DFT results

crystal, method, remark, "Ea along [001], with any defect formation energy included [eV]", "Ea along [14̄0], with any defect formation energy included [eV]"
Cu self-diffusion along the Σ17 (410)[001] symmetric tilt grain boundary in fcc Cu, PBEsol, the same calculation in r2SCAN missed its lab check, 0.41, 1.15